Simulation summary

Within PBEsol, Na1 S2 Sc1 (space group P$\bar{3}$m1) is found to have a compression modulus of 55 GPa.